Calculated properties

DFT (PBEsol) gives a freestanding sheet of CdI2 (cadmium iodide) an E_vac − E_CBM of 3.85 eV.

WC predicts that a freestanding sheet of GeBi2Te4 (remark: doubtful) has an E_vac − E_CBM of 4.77 eV.

r2SCAN meta-GGA predicts that a sheet of La2OSe2 has an E_vac − E_CBM of 4.26 eV.

HSE06@PBE gives a freestanding sheet of GeBiSbTe4 (under an in-plane biaxial strain of +1%) (remark: doubtful) an E_vac − E_CBM of 4.71 eV.

SCAN predicts that a freestanding sheet of CdHgI4 (cadmium mercury iodide) has an E_vac − E_CBM of 4.95 eV.

PBEsol+D3(BJ) predicts that a freestanding sheet of Sb2Te3 has an E_vac − E_CBM of 4.28 eV.

DFT (PBE) gives a freestanding sheet of GaS (gallium sulfide) (remark: doubtful) an E_vac − E_CBM of 3.82 eV.

DFT (PBE) gives a freestanding sheet of Ti2S3Se (-1% uniaxial strain along the shortest lattice vector) (remark: doubtful) an E_vac − E_CBM of 5.89 eV.

DFT (PBE) gives a freestanding sheet of GeSe (uniaxial strain of +0.8% in the sheet plane, transverse to the shortest primitive vector) (remark: doubtful) an E_vac − E_CBM of 3.80 eV.

DFT (PBE) gives a freestanding sheet of HfSe2 (hafnium selenide) (in the unit cell of HfS2) an E_vac − E_CBM of 5.03 eV.

DFT (PBE) gives a freestanding sheet of Sn2GeS6 an E_vac − E_CBM of 5.40 eV.

DFT (PBEsol) predicts that a sheet of MoWS4 (+3% biaxial strain in its plane) has an E_vac − E_CBM of 4.50 eV.